{"compound": "monoclinic CrTaO₄ (chromium tantalum oxide)", "space_group": "P2₁/c", "method": "r²SCAN+U", "energy above hull [meV/atom]": 13, "density [g/cm³]": 7.51, "formation energy with spin-orbit coupling [eV/atom]": -2.859}